Calculated properties

Task: estimate the r²SCAN+U result for CuMgO2 (I41/amd).
Answer: enthalpy of formation -1.90 eV atom⁻¹

Q: What does r2SCAN give for Ba2BN2Cl (I4132)?
A: The K/G is 3.35, the longitudinal sound velocity is 4.03 km s⁻¹, the v_t is 1.86 km s⁻¹, the mean acoustic wave velocity is 2.10 km s⁻¹, the Debye characteristic temperature is 222 K and the amorphous limit of the lattice thermal conductivity is 0.54 W/mK.